* ordered HgSe$_{0.5}$Te$_{0.5}$ (space group R3m, no. 160): GGA-PBE bulk elastic modulus 38 GPa
* B3 O6 Sc1 (space group C2, no. 5): GGA-PBE mean Sc-site bond distance (CN = 6) 2.179 angstrom
* Sb2 Sn1 Zn1 (space group I$\bar{4}$2d, no. 122), under uniaxial strain of +0.8% in the [001] direction: GGA-PBEsol mean transverse strain ε$_{trans}$ -0.270 %
* C1 Cr2 N1 (space group R$\bar{3}$m, no. 166), in the ferromagnetic phase: r²SCAN (remark: doubtful) volume 9 A^3/atom
* Ca1 Hf2 O6 Pb1 (space group P4/mmm, no. 123): GGA-PBEsol volume 14 A^3/atom
* ordered Sn$_{0.5}$Si$_{0.25}$Ge$_{0.25}$O$_{2}$ (space group Cmmm, no. 65): GGA-PBEsol hole effective mass m$_{h}$* harmonically averaged over directions 1.381 m_e, arithmetic mean of the Voigt and Reuss shear moduli 116.6 GPa, Hill-averaged Young's modulus 298.4 GPa
* Ge2 Te5 V2 (space group P$\bar{3}$m1, no. 164): rev-vdW-DF2 volume 26 A^3/atom
* B2 NiAl (space group Pm$\bar{3}$m, no. 221), +2% [111] uniaxial strain, lateral dimensions fixed: PET-OMAD-S (machine-learned potential) lowest zone-centre optic mode frequency (negative when imaginary) 268.3 cm^-1
* tetragonal BaTiO$_{3}$, under uniaxial strain of -2% in the [100] direction: r²SCAN elastic strain energy 3.696 meV/atom, applied uniaxial stress (σ > 0 for tension) -4.536 GPa
* HfSi4C5 (space group R3m): GGA-PBEsol hole effective mass m$_{h}$* harmonically averaged over directions 0.717 m_e
* Hf1 O6 Sn1 Sr2 (space group Fm$\bar{3}$m, no. 225): r²SCAN calculated energy band gap 4.9 eV
* Cu2ZnZrS4 (space group I-42m): PET-OMat-S (machine-learned potential) volume 20 A^3/atom